We ran MACE-MPA-0+D3(BJ) (machine-learned potential) on the Na4IrO4(0 0 1) surface [I4/m, No. 87] (9.4 Å thick layer) and found that its surface energy is 0.80 J/m2.

We ran r2SCAN meta-GGA on the (001) surface of CdHfO3 [C2/m] (14.1 Å film) (remark: doubtful: it includes the strain energy of another functional's geometry) and found that its surface energy is 1.01 J/m2.

When the ordered MgS0.6Te0.4(1 0 0) surface [I-4m2, No. 119] (8.6 Å thick layer) is calculated with r2SCAN meta-GGA (remark: doubtful: it includes the strain energy of another functional's geometry), the surface energy is 0.48 J/m2.

When the TiGeO4(0 1 0) surface [Cmmm, No. 65] (9.6 Å thick layer) is calculated with PBE+U (remark: doubtful: it includes the strain energy of another functional's geometry), the surface energy is 1.08 J/m2.

We ran DFT (PBEsol) on the (11-20) surface of In2CS [P3m1] (7.6 Å film) and found that its surface energy is 0.83 J/m2.

We ran PBE+D3 on the NaIn2(10-11) surface [P6/mmm, No. 191] (5.5 Å thick layer) (remark: doubtful: it includes the strain energy of another functional's geometry) and found that its surface energy is 0.53 J/m2.

We ran r2SCAN meta-GGA on the InAlO3(11-20) surface [R3m, No. 160] (6.6 Å thick layer) (remark: doubtful: it includes the strain energy of another functional's geometry) and found that its surface energy is 1.46 J/m2.

We ran MACE-MPA-0 (machine-learned potential) on the (001) surface of TaNb2C3 [I4/mmm] (6.7 Å film) and found that its surface energy is 1.81 J/m2.

We ran r2SCAN meta-GGA on the Ti2HfCN2(0 1 0) surface [Imm2, No. 44] (8.7 Å thick layer) and found that its surface energy is 1.57 J/m2.

When a (0 0 1)-oriented surface of ZrO2 (zirconia) [Pnma, No. 62] (19.4 Å thick layer) is calculated with DFT (PBEsol), the surface energy is 0.82 J/m2. Experimentally, ZrO2 (amorphous) has a mean surface energy of 0.5 J/m² (surface in air, drop solution calorimetry).

We ran EAM (force field) on the (010) surface of Ta2W2Mo [Fmm2] (4.6 Å film) and found that its surface energy is 2.23 J/m2.

We ran MACE-MPA-0 (machine-learned potential) on the Mg2PCl(11-20) surface [P-6m2, No. 187] (4.5 Å thick layer) and found that its surface energy is 0.28 J/m2.

When the ordered Mg0.5Zn0.5Se(11-20) surface [P3m1, No. 156] (6.1 Å thick layer) is calculated with PBE+D4 (remark: doubtful: it includes the strain energy of another functional's geometry), the surface energy is 0.53 J/m2.

When the ordered Mg0.75Zn0.25O(1 1 0) surface [P4/mmm, No. 123] (10.6 Å thick layer) is calculated with PBE+D3(BJ) (remark: doubtful: it includes the strain energy of another functional's geometry), the surface energy is 1.29 J/m2.

When a (0001)-oriented surface of TiC (titanium carbide) [P6_3/mmc, No. 194] (4.3 Å thick layer) is calculated with DFT (PBE), the surface energy is 1.61 J/m2. Measurements on TiC (Fm-3m) find a mean surface energy of 1.19 J/m² (face).

We ran PET-OMat-S (machine-learned potential) on the (110) surface of CuNi [P4/mmm] (7.0 Å film) and found that its surface energy is 2.02 J/m2.

When the (010) surface of alpha-PbF2 [Pnma] (7.7 Å film) is calculated with PW91 (remark: doubtful: it includes the strain energy of another functional's geometry), the surface energy is 0.19 J/m2.

When the Cs2FI(1 0 0) surface [P4/mbm, No. 127] (4.4 Å thick layer) is calculated with PET-MAD-S 1.6 (machine-learned potential), the surface energy is 0.15 J/m2.

We ran PET-OMat-S (machine-learned potential) on the Hf4Al2CN(11-20) surface [P-3m1, No. 164] (6.4 Å thick layer) and found that its surface energy is 1.94 J/m2.

We ran DFT-LDA on the FeB-type titanium monosilicide(0 0 1) surface (9.9 Å thick layer) and found that its surface energy is 2.87 J/m2.

We ran PBEsol+D3(BJ) on the (110) surface of zinc-blende GaN [F-43m] (11.3 Å film) (remark: doubtful: it includes the strain energy of another functional's geometry) and found that its surface energy is 2.51 J/m2.

We ran PET-OMat-S (machine-learned potential) on the RhCo(11-20) surface [P-6m2, No. 187] (6.5 Å thick layer) and found that its surface energy is 2.36 J/m2.

When the Lu2Pd2In(1 0 0) surface [P4/mbm, No. 127] (7.6 Å thick layer) is calculated with DFT (PBEsol), the surface energy is 1.49 J/m2.

We ran r2SCAN meta-GGA on the (010) surface of Ta2AsP [Imm2] (6.7 Å film) (remark: doubtful: it includes the strain energy of another functional's geometry) and found that its surface energy is 2.63 J/m2.

When the (11-20) surface of InAlSb2 [R3m] (6.8 Å film) is calculated with PET-OMAD-S+D3(BJ) (machine-learned potential), the surface energy is 0.74 J/m2.

We ran EAM (force field) on the hcp nickel(0001) surface (11.9 Å thick layer) and found that its surface energy is 1.57 J/m2. Experiment gives Ni (Fm-3m) a mean surface energy of 2.28 J/m² (solid-vapor surface).

When the ordered Ge0.5Sn0.5O2(1 0 0) surface [Cmmm, No. 65] (9.8 Å thick layer) is calculated with DFT-LDA, the surface energy is 1.52 J/m2.

When the (010) surface of PdNiSi2 [Pmn21] (16.1 Å film) is calculated with vdW-DF, the surface energy is 1.49 J/m2.

We ran LDA+SOC on the Mg3Au(0001) surface [P6_3/mmc, No. 194] (8.6 Å thick layer) (remark: doubtful: it includes the strain energy of another functional's geometry) and found that its surface energy is 0.99 J/m2.

We ran DFT (PBE) on the LaPdRuSn2(1 0 0) surface [I-4m2, No. 119] (4.5 Å thick layer) and found that its surface energy is 0.83 J/m2.

We ran PBE+D3(BJ) on the (0001) surface of BaPb3 [R-3m] (14.2 Å film) (remark: doubtful: it includes the strain energy of another functional's geometry) and found that its surface energy is 0.61 J/m2.

We ran PET-MAD-S 1.6 (machine-learned potential) on the TaNbCN(0 1 0) surface [Cm, No. 8] (9.0 Å thick layer) and found that its surface energy is 3.27 J/m2.